Fe1 O8 Rh3 Zn2 (R-3m, #166), at 600 K
functional: r²SCAN+U
phonon thermal conductivity along the a axis: 15 W/m-K
lattice thermal conductivity along [010]: 15 W/m-K
κL,c: 12 W/m-K

Mg2 O6 Ta1 V1 (R3, #146), at 600 K
functional: r²SCAN+U
κL: 3.5 W/m-K
isotopically pure lattice thermal conductivity: 3.5 W/m-K
phonon thermal conductivity for a grain size of 100 nm: 2.8 W/m-K
lattice component of thermal diffusivity: 0.98 mm²/s
CV: 3.62 MJ/(m³ K)
heat-capacity-weighted relative anharmonic linewidth (% of phonon frequency): 4.9

Co1 Nd2 O6 Pt1 (P21/c, #14), at 300 K
functional: r²SCAN+U
phonon thermal conductivity along the a axis: 5.5 W/m-K
lattice thermal conductivity along [010]: 5.1 W/m-K
κL,c: 6.2 W/m-K

Ge3 In2 O12 Sr3 (Ia-3d, #230), at 300 K
functional: r²SCAN
κL: 6.1 W/m-K
isotopically pure lattice thermal conductivity: 6.7 W/m-K
phonon thermal conductivity for a grain size of 100 nm: 3.8 W/m-K
lattice component of thermal diffusivity: 2.5 mm²/s
CV: 2.39 MJ/(m³ K)
heat-capacity-weighted relative anharmonic linewidth (% of phonon frequency): 1.4